Calculations on the H_{i}-W_{Hf} associate in ordered Hf0.5Zr0.5O2 (Pc, No. 7) (net spin 2 μB at charge -1 and 1 μB at charge -2, in a metastable form at charge -2) with DD-r²SCAN (remark: such values missed their lab check) yield a vertical optical ionization energy, electron to the conduction band, initial charge state -2 of 2.39 eV.
Calculations on S on O's site next to a vacancy of O in beta-Ga2O3 (C2/m) (on the O site with 3 Ga neighbours at a mean 1.91 Å and the O site with 4 Ga neighbours at a mean 2.01 Å, net spin 0 μB at charge +2 and 1 μB at charge +1, in a metastable form at charge +1) with DD-r²SCAN (remark: one charge is never the lowest (negative U); such values missed their lab check) yield a vertical optical ionization energy, electron to the conduction band, initial charge state +1 of 1.96 eV.
With HSE06 hybrid DFT, we obtain for F_{i} in bixbyite In2O3 (Ia-3, No. 206) (net spin 2 μB at charge +1 and 1 μB at charge 0) (remark: the same atoms are lower as another defect; the host also self-traps holes; such energies were too low in their lab check) a vertical photoionization energy for hole emission from charge state +1 of 1.23 eV.
With r2SCAN meta-GGA, we obtain for Cu_{Zr} in baddeleyite (ZrO2) (net spin 1 μB at charge -2 and 0 μB at charge -3) (remark: such energies were too low in their lab check) a vertical optical ionization energy, electron to the conduction band, initial charge state -3 of 1.85 eV.
With DD-r²SCAN, we obtain for the Vac_{O}-Mg_{Hf} associate in baddeleyite-type HfO2 (on the O site with 3 Hf neighbours at a mean 2.08 Å, net spin 1 μB at charge -1 and 0 μB at charge -2, in a metastable form at charge -2) (remark: such values missed their lab check) a vertical optical ionization energy, electron to the conduction band, initial charge state -2 of 2.02 eV.
With DD-r²SCAN, we obtain for Co_{Ti} in rutile TiO2 (P42/mnm, No. 136) (net spin 2 μB at charge +1 and 1 μB at charge 0) (remark: one charge is never the lowest (negative U); the same atoms are lower as another defect; depends on the cell's size; the host also self-traps holes; such values missed their lab check) a vertical photoionization energy for hole emission from charge state +1 of 1.64 eV.